{"formula": "NbRuSr₂O₆", "sg": "I4/m, #87", "xc": "MACE-MPA-0 (machine-learned potential)", "formation energy [eV per atom]": -2.52}
{"formula": "ZnCuS₂", "sg": "P3m1, #156", "xc": "DFT-PBE", "formation energy [eV per atom]": -0.48}
{"formula": "CaFe2PAs", "sg": "I4mm", "xc": "DFT-PBE", "formation energy [eV per atom]": -0.70}
{"formula": "TaNaKAsO₆", "sg": "F4̄3m, #216", "xc": "DFT-r2SCAN", "formation energy [eV per atom]": -2.18}
{"formula": "MnP-type NiSi", "xc": "DFT-PBEsol", "formation energy [eV per atom]": -0.59, "measured": "formation enthalpy -85.9 kJ/mol"}
{"formula": "Hf₃SiO₈", "sg": "Cmmm, #65", "xc": "BLYP", "formation energy [eV per atom]": -3.30}
{"formula": "InSc₂N₃", "sg": "Pmmm, #47", "xc": "DFT-PBEsol", "formation energy [eV per atom]": -1.30}
{"formula": "TiHf2NbO8", "sg": "C2/m", "xc": "DFT-PBE", "formation energy [eV per atom]": -3.14}
{"formula": "W3SiC4", "sg": "P-43m", "xc": "revPBE", "formation energy [eV per atom]": 0.44}
{"formula": "GaB₂N₃", "sg": "Imm2, #44", "xc": "DFT (LDA)", "remark": "doubtful: it includes the strain energy of another functional's geometry", "formation energy [eV per atom]": -1.14}
{"formula": "Y2Pd2Pb", "sg": "P4/mbm", "xc": "rev-vdW-DF2", "remark": "doubtful: it includes the strain energy of another functional's geometry", "formation energy [eV per atom]": -0.86}
{"formula": "α-Si₃N₄", "xc": "DFT-PBEsol", "remark": "doubtful: it includes the strain energy of another functional's geometry", "formation energy [eV per atom]": -1.26, "measured": "formation enthalpy -850.9 kJ/mol (α)"}
{"formula": "Sn₃CdO₄", "sg": "Amm2, #38", "case": "atomically thin sheet, 1 ML", "xc": "DFT-r2SCAN", "remark": "doubtful: it includes the strain energy of another functional's geometry", "formation energy [eV per atom]": -1.20}
{"formula": "α-cristobalite GeO2", "sg": "P41212", "xc": "DFT-PBEsol", "remark": "doubtful: it includes the strain energy of another functional's geometry", "formation energy [eV per atom]": -1.69, "measured": "GeO2 (hexagonal, P3121): formation enthalpy -537.6 kJ/mol"}
{"formula": "Au₃Ag₂Sr", "sg": "Cmmm, #65", "xc": "revPBE", "remark": "doubtful: it includes the strain energy of another functional's geometry", "formation energy [eV per atom]": -0.40}
{"formula": "Sn₃CuAu₂", "sg": "P3̄m1, #164", "xc": "SevenNet-0 (machine-learned potential)", "formation energy [eV per atom]": -0.15}